Simulation summary

| Compound | Symmetry | Functional | Formation enthalpy [eV per atom] |
|---|---|---|---|
| tetragonal LuInV2O8 | I-4 | DFT (r2SCAN) | -2.73 |